DFT results

HSE06 gives cubic antiperovskite Ca3PbO a calculated band gap of 0.39 eV.